Simulation summary

formula, symmetry, method, mean electron effective mass [m_e]
ordered Mg0.25Zn0.75Se0.75Te0.25, #160, HSE, 0.15